gas-phase ligand exchange between MoO₂Br₂ and AlI₃ to form MoO₂BrI and AlBrI₂ | ωB97X-D3(BJ) | reaction entropy at 298 K and 1 bar 15.5 J/(mol K) | zero-point contribution to the reaction enthalpy 0.0 kJ/mol
Si₂₇C₁₈O₄₅H₅₄ model of organosilicate glass (SiCOH) with a methyl-to-silicon ratio of 2:3, reaction Si-O + HBr → Si-Br + H-O of one molecule with one Si-O bond, attack on Si bonded to 4 O, cleaving one typical 1.61 Å bond to O that bridges 2 Si at 145° | transition-state theory on r²SCAN+rVV10 (remark: not checked against measurements; the glass is a bond-switching model; rough, as the saddle's unstable mode wasn't resolved; no tunnelling or back reaction) | log10 of the prefactor in s⁻¹ (including the zero-point term, 25 °C) 10.3 | log10 of the rate constant in s⁻¹ (once the molecule is beside the bond, 400 °C) -1.6 | log10 of the rate per bond in s⁻¹ (in equilibrium with the gas at 1 bar, 400 °C) -5.7 | log10 of the prefactor in s⁻¹ (including the zero-point term, 400 °C) 11.0 | log10 of the rate constant in s⁻¹ (once the molecule is beside the bond, 900 °C) 4.0 | log10 of the rate per bond in s⁻¹ (in equilibrium with the gas at 1 bar, 900 °C) -1.1
fluorinated anatase TiO₂(101) at an F density of 10.3 per nm², reaction Ti(acac)3* + F* → Ti vacancy + TiF(acac)3(g) at a top Ti atom (originally bonded to 4 O and 2 F), 1.16 nm^2 surface supercell | r²SCAN+rVV10 (remark: not checked against measurements; a state may be metastable; crowded by its periodic images) | desorption energy of the etch product 3.51 eV
pristine amorphous Al₂O₃, reaction SiMe3(NMe2) → SiMe3* + NMe2* (SiMe3(NMe2) = (dimethylamino)trimethylsilane), surface cell area 1.11 nm², p = 10 Pa | transition-state theory on rev-vdW-DF2//r²SCAN+rVV10 (remark: this method missed its lab check on sticking probabilities; one patch of a glass that a learned potential made) | Arrhenius activation energy of the reaction from the adsorbed state (250 °C) 0.41 eV | log10 of the rate constant of the reaction from the adsorbed state in s⁻¹ (250 °C) 8.2 | log10 of the reverse rate constant in s⁻¹ (250 °C) 4.8 | log10 of the forward rate per site in s⁻¹, ignoring the reverse reaction (250 °C) 4.3